DFT results

Task: estimate the transition-state theory on optB88-vdW//r²SCAN+rVV10 result for the reaction [C5H7O2]* + MoCl5 → Cl* + [C5H7O2]MoCl4 at a full inhibitor layer of acetylacetone (enol) (bound by Hacac + NH2* → C5H7O2* + NH3; 3.4 per nm²), less one molecule per cell, on amorphous Si3N4 with 4.3 NH2 and 4.3 NH per 100 Å² of surface (1.16 nm² cell, gas at 10 Pa) (remark: not checked against measurements; its edge-sharing tetrahedra may be unusually reactive; one patch of a glass that a learned potential made; the slab has a lower form; with estimated vibrations).
Answer: log10 k_fwd (k_fwd in s⁻¹, adsorbed reactant) at 400 °C -10.8

Task: estimate the transition-state theory on rev-vdW-DF2//r²SCAN+rVV10 result for the reaction O-[C3H7Cl2Si]* + Hf(NMe2)4 → O-Hf(NMe2)3* + [C3H7Cl2Si]NMe2* (Hf(NMe2)4 = tetrakis(dimethylamido)hafnium) at a full inhibitor layer of trichloro(propyl)silane (bound by Si(nPr)Cl3 + H* → SiC3H7Cl2* + HCl; 2.5 per nm²), less one molecule per cell, on amorphous HfO2 with 6.7 OH/nm² (1.19 nm² cell, gas at 10 Pa) (remark: not checked against measurements; a higher saddle may lie on the way; an unconfirmed saddle; one patch of a glass that a learned potential made; with estimated vibrations).
Answer: log10 k_fwd (k_fwd in s⁻¹, adsorbed reactant) at 250 °C 3.7

Q: What does transition-state theory on optB88-vdW//r²SCAN+rVV10 give for the reaction O-H* + HfCp2Cl2 → O-Hf(C5H5)Cl2* + CpH (HfCp2Cl2 = dichlorobis(cyclopentadienyl)hafnium) on methylated amorphous SiO2 with 2.8 × 10¹⁴ Si-CH3/cm² and 1.4 × 10¹⁴ OH/cm² (SiOCH model) (1.45 nm² cell, gas at 10 Pa) (remark: r2SCAN+rVV10 missed its lab check on sticking probabilities; a lower path may exist; one patch of a glass that a learned potential made; the slab may have a lower form; with estimated vibrations)?
A: The log10 k_fwd (k_fwd in s⁻¹, adsorbed reactant) at 250 °C is 1.6.

Task: estimate the transition-state theory on HSE06-D3(BJ)//r²SCAN+rVV10 result for the reaction O-H* + Hf(MeCp)2Me2 → O-Hf(MeCp)Me2* + MeCpH (Hf(MeCp)2Me2 = dimethylbis(methylcyclopentadienyl)hafnium) on amorphous Al2O3 with 7.2 OH per nm² (2.22 nm² cell, gas at 10 Pa) (remark: r2SCAN+rVV10 missed its lab check on sticking probabilities; includes a surface proton's move; one patch of a glass that a learned potential made; the slab has a lower form; with estimated vibrations).
Answer: log10 k_fwd (k_fwd in s⁻¹, adsorbed reactant) at 250 °C 2.4